First-principles data

PBE gives trigonal CuMnSe₂ (P3m1, no. 156) a ΔH_f of -0.28 eV/atom. PBEsol gives orthorhombic TaNbO₅ (Pmmm, no. 47) a ΔH_f of -2.80 eV/atom. r2SCAN gives tetragonal HfZrSi₂O₈ (I4̄m2, no. 119) an average volume per atom of 10.9 A^3/atom. PBE predicts that cubic Sc₂Sn₂O₇ (Fd3̄m, no. 227) has an average volume per atom of 12.3 A^3/atom. PBEsol gives sphalerite ZnSe (+1% (001) biaxial strain, out-of-plane dimension fixed) (remark: doubtful) a low-frequency dielectric constant of 10.7. Experimentally, unstrained ZnSe (F-43m) has a static permittivity of 9.25 (296 K, below 20 Hz, capacitance). PBE predicts that a sheet of MnS2 (remark: not the ground state; doubtful) has a work function of 5.72 eV. LDA gives trigonal Mo₂SeS₃ (P3m1, no. 156) (+1.6% (0001) biaxial strain, out-of-plane dimension fixed) (remark: doubtful: it includes the strain energy of another functional's geometry) an elastic strain energy of 19.96 meV atom⁻¹. PBEsol predicts that monoclinic Sn₂LaTaO₆ (C2/m, no. 12) has an average volume per atom of 15.3 A^3/atom.